Simulation summary

1. fluorine incorporated in place of oxygen in an amorphous InGaZnO4 network quenched at 270 kelvin per picosecond, site average, EF at the conduction-band edge, referenced to ½F2 and ½O2: HSE (remark: a learned potential made the glass; not checked against measurements; some of its traps are shallow in r2SCAN, and may ionise in a larger cell) formation energy (charge -1) 0.45 eV
2. RuO(OH)* on Ru(0001): RPBE//rev-vdW-DF2 (remark: the same calculation in rev-vdW-DF2 missed its lab check) formation energy (against Ru(s), H2O(g) and H2(g)) 1.09 eV
3. vacant Mo site on the (110) facet of bcc Mo, ideal unreconstructed surface, larger cell, N_sites = 126: r²SCAN (remark: not checked against measurements) formation energy (against the bulk) 1.55 eV
4. CH3C(O)CHC(CH2)O adsorbed on Rh(111) precovered with 15.9 Si per nm², 1.57 nm² cell: rev-vdW-DF2 (remark: this method missed its lab check on clean surfaces) formation energy (against CH4(g), H2O(g) and H2(g)) 4.37 eV